Calculated properties

Mn2Co2Al7 (C2/m) (-2% biaxial strain in the (001) plane) was studied in r2SCAN, where its net magnetic moment equals 0.6 μB/atom.